Calculations on Ta8Nb2C5 (C2/m) (uniaxial strain ε = +3% along [100]) with PET-OMat-S (machine-learned potential) yield a volume of 14.2 Å³ per atom.
Calculations on ZrTaC2 (R-3m) with PET-MAD-S 1.6 (machine-learned potential) yield a volume of 12.0 Å³ per atom.
With PBEsol, we obtain for CaZnAsI (Pmm2) a volume of 33.9 Å³ per atom.
With SevenNet-l3i5 (machine-learned potential), we obtain for La3ScO6 (P3m1) a volume of 15.4 Å³ per atom.